Computed values

PBEsol predicts that Al1 Ir2 Zn1 in P4/mmm has a volume of 13.4 Å³ per atom.

PBEsol predicts that an As atom occupying a Se lattice site (site 1 of 2) in Mg3 Se2 Te1 in Cc (1 out of 16) has a theoretical widest gap near the Fermi level of 1.685 eV and a theoretical gap between filled and empty levels of 0.093 eV.

r²SCAN+SOC predicts that a neutral Al vacancy (next to 9 Al and 3 Zn) in Zn2Ga3Al6 in R-3m (44-atom cell) has a density of states within about 0.4 eV of the Fermi level of 0.354 states/eV per atom.

GAM predicts that the Cd2 S3 Zn1 (100) surface in Pmn21 (film thickness 8.0 Å) has a theoretical smallest direct gap of 2.171 eV.

r2SCAN gives Cu1 O8 W2 Y1 in P-1 a lattice constant a of 5.014 Å, a lattice constant b of 6.028 Å, a lattice constant c of 6.035 Å, a density of 6.953 g/cm³, a mean distance to the nearest neighbour of 1.871 Å and a mean distance from W to its 6 nearest neighbours of 1.962 Å.

r2SCAN predicts that a Sr atom occupying a Mg lattice site in Ca2 Mg1 O6 Ru1 in C2/m (1 out of 4) has a density of states within about 0.4 eV of the Fermi level of 0.295 states/eV per atom, a spin polarisation near the Fermi level of 98.38 %, a net spin moment of the cell of 8 μB and a largest spin moment on one atom of 1.216 μB.

PBEsol gives Co9 Fe1 in P-6m2 an elastic constant C13 of 117.5 GPa, an elastic constant C33 of 440.1 GPa, an elastic constant C44 of 86.38 GPa, a largest spin moment on one atom of 2.194 μB and a Poisson's ratio (Hill average) of 0.305.

r²SCAN+SOC predicts that a Ge atom occupying a P lattice site (next to 2 Al and 2 Ga) in Al3 Ga1 P2 Sb2 in Cm (1 out of 12) (remark: doubtful) has a substitution energy of 1.48 eV.

BLYP predicts that an As atom occupying an O lattice site in B1 BaO (1 out of 16) has a theoretical widest gap near the Fermi level of 1.323 eV and a theoretical gap between filled and empty levels of 0.000 eV. Experimentally, undoped BaO (rocksalt, Fm-3m) has a band gap of 4.0 eV.

PET-OMat-S+D3(BJ) (machine-learned potential) gives Hg3Zn12S3As2Se10 in Cm (close pair) an interaction energy of the pair (negative for attraction) of -0.060 eV.

HSE06 predicts that Br5 Cs2 I1 Th1 in I4mm has a lattice constant a of 8.209 Å and a lattice constant c of 11.77 Å.

r2SCAN gives a Cd atom occupying an In lattice site in In1 N4 Sc1 Y2 in Pmm2 (1 out of 4) (remark: doubtful: the moment doesn't fit the electron count, so bands are partly filled on this k-mesh) a net spin moment of the cell of 0.662 μB and a largest spin moment on one atom of 0.117 μB.